Relaxed structures from a DFT study of Ta on Ir's site at the 1/2⟨110⟩ 60° dislocation in Ir (Fm-3m)

They can include metastable forms and reference structures, such as a clean host or a free molecule. Learned potentials proposed many of the starting structures, and made any amorphous part.

The defect in the dipole's cell (Ir629Ta), relaxed in PBEsol with the first 429 atoms held:
630
Lattice="41.2196 0 -0.6772 1.2199 26.5685 0.7014 0 0 8.1259" pbc="T T T"
Ir 29.19 1.041 -0.292
Ir 24.336 1.26 -0.314
Ir 26.027 3.374 -0.24
Ir 27.737 5.492 -0.171
Ir 22.82 5.698 -0.175
Ir 24.94 7.872 -0.109
Ir 20.484 8.04 -0.073
Ir 26.536 10.019 -0.053
Ir 41.806 18.627 -0.056
Ir 16.011 7.983 0.024
Ir 21.998 10.23 -0.01
Ir 28.119 12.183 -0.007
Ir 23.564 12.403 0.025
Ir 29.71 14.351 0.036
Ir 17.475 10.246 0.074
Ir 19.005 12.484 0.07
Ir 25.146 14.57 0.064
Ir 15.953 14.682 0.139
Ir 20.551 14.695 0.09
Ir 31.289 16.51 0.081
Ir 26.728 16.74 0.107
Ir 22.118 16.889 0.12
Ir 37.31 18.581 0.092
Ir 32.864 18.65 0.14
Ir 12.946 10.178 0.213
Ir 14.444 12.432 0.158
Ir 11.351 14.57 0.23
Ir 28.342 18.902 0.157
Ir 23.715 19.074 0.159
Ir 35.217 20.875 0.216
Ir 30.177 21.048 0.21
Ir 25.382 21.24 0.206
Ir 11.497 7.925 0.259
Ir 9.859 12.287 0.304
Ir 40.238 20.882 0.269
Ir 36.831 23.016 0.337
Ir 31.897 23.159 0.285
Ir 27.056 23.379 0.269
Ir 28.732 25.497 0.338
Ir 23.893 25.694 0.313
Ir 8.376 9.992 0.387
Ir 6.76 14.384 0.36
Ir 3.665 16.476 0.445
Ir 33.594 25.281 0.363
Ir 41.779 23.073 0.463
Ir 7.292 1.122 0.678
Ir 8.803 3.365 0.669
Ir 10.305 5.602 0.677
Ir 12.145 1.304 0.775
Ir 17.028 1.386 0.948
Ir 13.699 3.519 0.879
Ir 21.9 1.357 1.022
Ir 18.641 3.585 1.041
Ir 26.766 1.15 1.052
Ir 28.447 3.265 1.122
Ir 23.597 3.489 1.104
Ir 15.245 5.711 1.092
Ir 25.317 5.599 1.183
Ir 20.22 5.746 1.175
Ir 27.206 7.746 1.238
Ir 18.258 8.008 1.315
Ir 22.705 7.995 1.259
Ir 24.265 10.141 1.319
Ir 3.972 20.985 1.343
Ir 19.733 10.259 1.379
Ir 25.842 12.299 1.363
Ir 21.284 12.469 1.398
Ir 27.432 14.466 1.405
Ir 22.851 14.649 1.43
Ir 39.549 18.618 1.397
Ir 5.482 23.209 1.39
Ir 6.988 25.452 1.382
Ir 13.752 7.978 1.495
Ir 15.216 10.219 1.49
Ir 16.726 12.467 1.462
Ir 13.652 14.636 1.533
Ir 18.251 14.704 1.465
Ir 29.015 16.632 1.451
Ir 24.428 16.827 1.468
Ir 15.171 16.891 1.512
Ir 19.802 16.921 1.481
Ir 35.088 18.574 1.476
Ir 30.62 18.785 1.506
Ir 12.038 19.034 1.535
Ir 26.037 19 1.513
Ir 16.707 19.131 1.51
Ir 21.382 19.122 1.511
Ir 8.789 21.141 1.481
Ir 13.537 21.285 1.504
Ir 18.272 21.353 1.531
Ir 10.291 23.387 1.456
Ir 15.081 23.522 1.514
Ir 11.82 25.629 1.454
Ir 12.154 12.372 1.579
Ir 9.054 14.484 1.645
Ir 10.546 16.768 1.584
Ir 7.398 18.868 1.626
Ir 32.638 20.94 1.566
Ir 37.769 20.859 1.583
Ir 27.77 21.151 1.564
Ir 23.007 21.306 1.554
Ir 29.471 23.274 1.63
Ir 24.653 23.467 1.613
Ir 19.867 23.557 1.579
Ir 16.652 25.742 1.564
Ir 21.483 25.749 1.647
Ir 9.222 7.81 1.74
Ir 10.664 10.097 1.656
Ir 7.565 12.187 1.735
Ir 5.95 16.577 1.71
Ir 39.316 23.04 1.737
Ir 34.341 23.053 1.656
Ir 31.159 25.386 1.703
Ir 26.309 25.604 1.682
Ir 2.84 18.652 1.851
Ir 9.719 1.218 2.072
Ir 11.224 3.461 2.081
Ir 14.583 1.353 2.225
Ir 19.468 1.397 2.347
Ir 16.165 3.555 2.34
Ir 12.782 5.647 2.277
Ir 29.19 1.041 2.416
Ir 24.336 1.26 2.395
Ir 21.138 3.581 2.435
Ir 1.477 20.935 2.418
Ir 26.027 3.374 2.469
Ir 27.737 5.492 2.538
Ir 17.706 5.741 2.507
Ir 22.82 5.698 2.534
Ir 24.94 7.872 2.6
Ir 20.484 8.04 2.636
Ir 16.011 7.983 2.732
Ir 26.536 10.019 2.656
Ir 21.998 10.23 2.698
Ir 28.119 12.183 2.702
Ir 23.564 12.403 2.733
Ir 29.71 14.351 2.745
Ir 41.806 18.627 2.653
Ir 3.046 23.114 2.665
Ir 17.475 10.246 2.783
Ir 19.005 12.484 2.778
Ir 25.146 14.57 2.772
Ir 15.953 14.682 2.848
Ir 20.551 14.695 2.799
Ir 31.289 16.51 2.79
Ir 26.728 16.74 2.816
Ir 17.486 16.921 2.847
Ir 22.118 16.889 2.828
Ir 37.31 18.581 2.8
Ir 32.864 18.65 2.849
Ir 6.395 21.055 2.807
Ir 11.166 21.22 2.848
Ir 7.888 23.301 2.78
Ir 12.688 23.464 2.837
Ir 9.407 25.544 2.772
Ir 12.946 10.178 2.922
Ir 14.444 12.432 2.867
Ir 11.351 14.57 2.938
Ir 12.857 16.839 2.896
Ir 28.342 18.902 2.866
Ir 9.711 18.96 2.923
Ir 14.371 19.093 2.871
Ir 19.045 19.142 2.863
Ir 23.715 19.074 2.867
Ir 35.217 20.875 2.925
Ir 30.177 21.048 2.919
Ir 25.382 21.24 2.915
Ir 15.905 21.333 2.87
Ir 20.639 21.343 2.898
Ir 17.475 23.554 2.904
Ir 14.233 25.7 2.857
Ir 11.497 7.925 2.968
Ir 9.859 12.287 3.013
Ir 8.244 16.68 2.993
Ir 40.238 20.882 2.977
Ir 36.831 23.016 3.045
Ir 31.897 23.159 2.993
Ir 27.056 23.379 2.977
Ir 22.258 23.529 2.953
Ir 28.732 25.497 3.046
Ir 23.893 25.694 3.022
Ir 19.07 25.762 2.969
Ir 8.376 9.992 3.096
Ir 6.76 14.384 3.069
Ir 5.106 18.754 3.079
Ir 33.594 25.281 3.072
Ir 3.665 16.476 3.154
Ir 41.779 23.073 3.171
Ir 7.292 1.122 3.386
Ir 8.803 3.365 3.377
Ir 10.305 5.602 3.386
Ir 12.145 1.304 3.484
Ir 13.699 3.519 3.587
Ir 17.028 1.386 3.657
Ir 21.9 1.357 3.731
Ir 18.641 3.585 3.749
Ir 26.766 1.15 3.761
Ir 28.447 3.265 3.831
Ir 23.597 3.489 3.813
Ir 15.245 5.711 3.801
Ir 25.317 5.599 3.892
Ir 20.22 5.746 3.883
Ir 27.206 7.746 3.947
Ir 18.258 8.008 4.023
Ir 22.705 7.995 3.968
Ir 24.265 10.141 4.028
Ir 19.733 10.259 4.088
Ir 25.842 12.299 4.071
Ir 21.284 12.469 4.106
Ir 27.432 14.466 4.114
Ir 22.851 14.649 4.139
Ir 39.549 18.618 4.106
Ir 3.972 20.985 4.051
Ir 5.482 23.209 4.098
Ir 6.988 25.452 4.091
Ir 13.752 7.978 4.203
Ir 15.216 10.219 4.199
Ir 16.726 12.467 4.17
Ir 13.652 14.636 4.241
Ir 18.251 14.704 4.174
Ir 29.015 16.632 4.16
Ir 24.428 16.827 4.177
Ir 15.171 16.891 4.221
Ir 19.802 16.921 4.19
Ir 35.088 18.574 4.184
Ir 30.62 18.785 4.215
Ir 12.038 19.034 4.244
Ir 26.037 19 4.222
Ir 16.707 19.132 4.218
Ir 21.382 19.122 4.219
Ir 8.789 21.141 4.19
Ir 13.537 21.285 4.213
Ir 18.272 21.353 4.239
Ir 10.291 23.387 4.164
Ir 15.081 23.522 4.222
Ir 11.82 25.629 4.163
Ir 12.154 12.372 4.288
Ir 10.546 16.768 4.292
Ir 7.398 18.868 4.335
Ir 32.638 20.94 4.275
Ir 37.769 20.859 4.292
Ir 27.77 21.151 4.273
Ir 23.007 21.306 4.263
Ir 29.471 23.274 4.339
Ir 24.653 23.467 4.322
Ir 19.867 23.557 4.287
Ir 16.652 25.742 4.273
Ir 9.222 7.81 4.449
Ir 10.664 10.097 4.365
Ir 7.565 12.187 4.444
Ir 9.054 14.484 4.353
Ir 5.95 16.577 4.419
Ir 39.316 23.04 4.446
Ir 34.341 23.053 4.365
Ir 31.159 25.386 4.411
Ir 26.309 25.604 4.39
Ir 21.483 25.749 4.355
Ir 2.84 18.652 4.56
Ir 9.719 1.218 4.78
Ir 11.224 3.461 4.79
Ir 14.583 1.353 4.933
Ir 16.165 3.555 5.048
Ir 12.782 5.647 4.985
Ir 29.19 1.041 5.125
Ir 24.336 1.26 5.103
Ir 19.468 1.397 5.056
Ir 21.138 3.581 5.144
Ir 1.477 20.935 5.127
Ir 26.027 3.374 5.178
Ir 27.737 5.492 5.246
Ir 17.706 5.741 5.216
Ir 22.82 5.698 5.243
Ir 24.94 7.872 5.308
Ir 20.484 8.04 5.344
Ir 16.011 7.983 5.441
Ir 26.536 10.019 5.365
Ir 21.998 10.23 5.407
Ir 28.119 12.183 5.411
Ir 23.564 12.403 5.442
Ir 41.806 18.627 5.361
Ir 3.046 23.114 5.374
Ir 17.475 10.246 5.492
Ir 19.005 12.484 5.487
Ir 29.71 14.351 5.454
Ir 25.146 14.57 5.481
Ir 20.551 14.695 5.508
Ir 31.289 16.51 5.499
Ir 26.728 16.74 5.525
Ir 22.118 16.889 5.537
Ir 37.31 18.581 5.509
Ir 6.395 21.055 5.516
Ir 7.888 23.301 5.489
Ir 12.688 23.464 5.546
Ir 9.407 25.544 5.481
Ir 12.946 10.178 5.63
Ir 14.444 12.432 5.576
Ir 11.351 14.57 5.647
Ir 15.953 14.682 5.556
Ir 12.857 16.839 5.605
Ir 17.486 16.921 5.556
Ir 32.864 18.65 5.557
Ir 28.342 18.902 5.574
Ir 9.711 18.96 5.631
Ir 14.371 19.093 5.58
Ir 19.045 19.142 5.572
Ir 23.715 19.074 5.576
Ir 35.217 20.875 5.634
Ir 30.177 21.048 5.628
Ir 11.166 21.22 5.557
Ir 25.382 21.24 5.623
Ir 15.905 21.333 5.579
Ir 20.639 21.343 5.607
Ir 17.475 23.554 5.613
Ir 14.233 25.7 5.565
Ir 11.497 7.925 5.676
Ir 9.859 12.287 5.722
Ir 8.244 16.68 5.702
Ir 40.238 20.882 5.686
Ir 31.897 23.159 5.702
Ir 27.056 23.379 5.686
Ir 22.258 23.529 5.662
Ir 23.893 25.694 5.73
Ir 19.07 25.762 5.678
Ir 8.376 9.992 5.804
Ir 6.76 14.384 5.778
Ir 5.106 18.754 5.788
Ir 36.831 23.016 5.754
Ir 33.594 25.281 5.78
Ir 28.732 25.497 5.755
Ir 3.665 16.476 5.862
Ir 41.779 23.073 5.88
Ir 7.292 1.122 6.095
Ir 8.803 3.365 6.086
Ir 10.305 5.602 6.094
Ir 12.145 1.304 6.192
Ir 13.699 3.519 6.296
Ir 17.028 1.386 6.366
Ir 21.9 1.357 6.439
Ir 26.766 1.15 6.47
Ir 28.447 3.265 6.539
Ir 23.597 3.489 6.521
Ir 18.641 3.585 6.458
Ir 15.245 5.711 6.509
Ir 25.317 5.599 6.6
Ir 20.22 5.746 6.592
Ir 27.206 7.746 6.655
Ir 18.258 8.008 6.732
Ir 22.705 7.995 6.677
Ir 24.265 10.141 6.737
Ir 19.733 10.259 6.796
Ir 25.842 12.299 6.78
Ir 21.284 12.469 6.815
Ir 27.432 14.466 6.823
Ir 22.851 14.649 6.848
Ir 39.549 18.618 6.814
Ir 3.972 20.985 6.76
Ir 5.482 23.209 6.807
Ir 6.988 25.452 6.799
Ir 13.752 7.978 6.912
Ir 15.216 10.219 6.908
Ir 16.726 12.467 6.879
Ir 18.251 14.704 6.882
Ir 29.015 16.632 6.869
Ir 24.428 16.827 6.886
Ir 15.171 16.891 6.929
Ir 19.802 16.921 6.899
Ir 35.088 18.574 6.893
Ir 30.62 18.785 6.923
Ir 26.037 19 6.931
Ir 16.707 19.132 6.927
Ir 21.382 19.122 6.928
Ir 8.789 21.141 6.899
Ir 13.537 21.285 6.922
Ir 18.272 21.353 6.948
Ir 10.291 23.387 6.873
Ir 15.081 23.522 6.931
Ir 11.82 25.629 6.871
Ir 12.154 12.372 6.997
Ir 13.652 14.636 6.95
Ir 10.546 16.768 7.001
Ir 7.398 18.868 7.043
Ir 12.038 19.034 6.952
Ir 32.638 20.94 6.983
Ir 37.769 20.859 7.001
Ir 27.77 21.151 6.981
Ir 23.007 21.306 6.971
Ir 29.471 23.274 7.048
Ir 24.653 23.467 7.03
Ir 19.867 23.557 6.996
Ir 16.652 25.742 6.982
Ir 10.664 10.097 7.074
Ir 9.054 14.484 7.062
Ir 5.95 16.577 7.128
Ir 34.341 23.053 7.074
Ir 31.159 25.386 7.12
Ir 26.309 25.604 7.099
Ir 21.483 25.749 7.064
Ir 9.222 7.81 7.158
Ir 7.565 12.187 7.153
Ir 39.316 23.04 7.155
Ir 2.84 18.652 7.269
Ir 9.719 1.218 7.489
Ir 11.224 3.461 7.498
Ir 14.583 1.353 7.642
Ir 12.782 5.647 7.694
Ir 19.468 1.397 7.765
Ir 16.165 3.555 7.757
Ir 1.477 20.935 7.836
Ir 21.138 3.581 7.852
Ir 17.706 5.741 7.925
Ir 3.046 23.114 8.083
Ir 6.395 21.055 8.225
Ir 7.888 23.301 8.198
Ir 9.407 25.544 8.19
Ir 12.857 16.839 8.313
Ir 17.486 16.921 8.265
Ir 9.711 18.96 8.34
Ir 14.371 19.093 8.289
Ir 19.045 19.142 8.28
Ir 11.166 21.22 8.266
Ir 15.905 21.333 8.287
Ir 20.639 21.343 8.316
Ir 12.688 23.464 8.254
Ir 17.475 23.554 8.321
Ir 14.233 25.7 8.274
Ir 8.244 16.68 8.411
Ir 22.258 23.529 8.371
Ir 19.07 25.762 8.387
Ir 5.106 18.754 8.497
Ir 34.018 0.872 -0.262
Ir 38.848 0.855 -0.192
Ir 35.622 3.034 -0.196
Ir 30.853 3.169 -0.224
Ir 32.511 5.323 -0.163
Ir 40.429 3.065 -0.131
Ir 37.245 5.25 -0.141
Ir 34.144 7.499 -0.118
Ta 38.82 7.464 -0.114
Ir 29.499 7.64 -0.119
Ir 35.734 9.694 -0.085
Ir 40.369 9.703 -0.11
Ir 31.112 9.81 -0.072
Ir 37.291 11.904 -0.062
Ir 38.825 14.129 -0.053
Ir 40.341 16.378 -0.073
Ir 32.692 11.984 -0.032
Ir 34.265 14.158 0.004
Ir 35.823 16.355 0.029
Ir 5.271 12.091 0.448
Ir 38.461 25.213 0.425
Ir 2.277 7.55 0.544
Ir 6.924 7.705 0.468
Ir 3.772 9.811 0.504
Ir 2.172 14.211 0.517
Ir 2.464 0.948 0.604
Ir 3.998 3.19 0.607
Ir 0.763 5.301 0.564
Ir 5.508 5.436 0.587
Ir 0.683 11.975 0.553
Ir 36.432 0.843 1.12
Ir 31.606 0.941 1.074
Ir 33.247 3.096 1.145
Ir 38.035 3.046 1.187
Ir 34.879 5.274 1.199
Ir 39.616 5.256 1.227
Ir 30.129 5.396 1.185
Ir 36.477 7.469 1.237
Ir 41.166 7.495 1.234
Ir 31.813 7.557 1.233
Ir 33.421 9.735 1.276
Ir 38.048 9.686 1.258
Ir 28.817 9.905 1.289
Ir 34.993 11.923 1.309
Ir 39.589 11.912 1.265
Ir 30.4 12.074 1.334
Ir 36.544 14.128 1.334
Ir 41.103 14.163 1.257
Ir 38.083 16.355 1.338
Ir 2.131 25.275 1.272
Ir 31.986 14.24 1.375
Ir 33.557 16.404 1.414
Ir 36.025 25.217 1.743
Ir 6.08 9.895 1.806
Ir 4.467 14.288 1.794
Ir 40.906 25.239 1.843
Ir 0.051 0.88 1.903
Ir 1.601 3.119 1.933
Ir 3.131 5.362 1.928
Ir 4.608 7.618 1.869
Ir 1.462 9.747 1.895
Ir 2.975 12.011 1.862
Ir 1.386 16.412 1.887
Ir 4.876 1.031 1.996
Ir 6.4 3.274 1.99
Ir 7.893 5.522 1.959
Ir 34.019 0.873 2.447
Ir 38.846 0.85 2.516
Ir 35.644 3.057 2.513
Ir 30.852 3.168 2.485
Ir 32.506 5.32 2.545
Ir 40.441 3.044 2.589
Ir 37.249 5.257 2.568
Ir 34.123 7.501 2.602
Ir 38.822 7.467 2.57
Ir 29.501 7.64 2.591
Ir 35.735 9.693 2.627
Ir 40.364 9.697 2.599
Ir 31.111 9.811 2.635
Ir 40.341 16.379 2.635
Ir 37.284 11.926 2.658
Ir 32.691 11.984 2.675
Ir 38.825 14.135 2.656
Ir 34.264 14.159 2.711
Ir 35.823 16.353 2.739
Ir 4.558 25.355 2.693
Ir 38.461 25.211 3.134
Ir 6.922 7.705 3.179
Ir 3.777 9.813 3.212
Ir 5.272 12.092 3.157
Ir 2.172 14.211 3.226
Ir 2.466 0.947 3.312
Ir 3.999 3.189 3.315
Ir 0.761 5.301 3.276
Ir 5.51 5.435 3.295
Ir 2.298 7.548 3.263
Ir 0.67 11.95 3.26
Ir 36.431 0.845 3.828
Ir 31.608 0.942 3.783
Ir 33.25 3.097 3.852
Ir 38.038 3.05 3.896
Ir 34.881 5.277 3.908
Ir 39.617 5.262 3.938
Ir 30.126 5.396 3.894
Ir 36.483 7.471 3.947
Ir 41.159 7.493 3.945
Ir 31.815 7.558 3.944
Ir 33.417 9.742 3.985
Ir 38.048 9.682 3.967
Ir 28.817 9.906 3.998
Ir 34.986 11.926 4.018
Ir 39.588 11.91 3.974
Ir 30.4 12.074 4.043
Ir 36.544 14.126 4.044
Ir 41.104 14.16 3.964
Ir 38.084 16.358 4.047
Ir 2.131 25.277 3.982
Ir 31.986 14.24 4.084
Ir 33.556 16.405 4.123
Ir 6.082 9.895 4.515
Ir 4.466 14.287 4.503
Ir 36.026 25.218 4.452
Ir 0.05 0.883 4.613
Ir 1.608 3.117 4.643
Ir 3.136 5.357 4.637
Ir 4.606 7.618 4.58
Ir 1.46 9.743 4.604
Ir 2.972 12.011 4.569
Ir 1.386 16.411 4.596
Ir 40.907 25.238 4.552
Ir 4.877 1.031 4.706
Ir 6.4 3.274 4.699
Ir 7.895 5.52 4.668
Ir 34.019 0.873 5.154
Ir 38.846 0.85 5.225
Ir 35.644 3.058 5.226
Ir 30.852 3.168 5.194
Ir 40.44 3.044 5.276
Ir 32.505 5.32 5.254
Ir 37.249 5.257 5.275
Ir 34.123 7.499 5.289
Ir 38.821 7.468 5.327
Ir 29.501 7.64 5.296
Ir 35.735 9.693 5.328
Ir 40.364 9.697 5.307
Ir 31.111 9.811 5.345
Ir 37.286 11.925 5.346
Ir 40.342 16.379 5.343
Ir 32.691 11.984 5.387
Ir 38.825 14.136 5.364
Ir 34.264 14.159 5.422
Ir 35.823 16.352 5.444
Ir 4.561 25.355 5.402
Ir 38.461 25.211 5.842
Ir 2.299 7.549 5.95
Ir 6.922 7.704 5.884
Ir 3.776 9.814 5.92
Ir 5.271 12.092 5.865
Ir 2.172 14.211 5.934
Ir 2.466 0.947 6.022
Ir 3.999 3.189 6.025
Ir 0.761 5.302 5.978
Ir 5.509 5.435 6.005
Ir 0.669 11.95 5.972
Ir 36.431 0.843 6.535
Ir 31.606 0.941 6.491
Ir 38.035 3.047 6.605
Ir 33.248 3.096 6.559
Ir 34.879 5.275 6.618
Ir 39.617 5.255 6.646
Ir 30.129 5.396 6.603
Ir 36.476 7.468 6.657
Ir 41.164 7.495 6.654
Ir 31.813 7.558 6.654
Ir 33.421 9.736 6.693
Ir 38.049 9.686 6.679
Ir 28.818 9.904 6.707
Ir 34.993 11.924 6.726
Ir 39.59 11.912 6.684
Ir 41.104 14.163 6.671
Ir 2.13 25.277 6.687
Ir 30.4 12.074 6.752
Ir 36.544 14.128 6.755
Ir 31.986 14.24 6.793
Ir 33.557 16.404 6.831
Ir 38.083 16.355 6.757
Ir 6.08 9.895 7.225
Ir 4.467 14.288 7.211
Ir 36.025 25.217 7.16
Ir 0.052 0.881 7.325
Ir 3.13 5.363 7.345
Ir 4.609 7.619 7.291
Ir 1.462 9.746 7.313
Ir 2.974 12.011 7.276
Ir 1.386 16.412 7.304
Ir 40.907 25.239 7.261
Ir 4.876 1.031 7.414
Ir 1.601 3.119 7.351
Ir 6.4 3.274 7.408
Ir 7.893 5.521 7.377
Ir 4.559 25.355 8.111
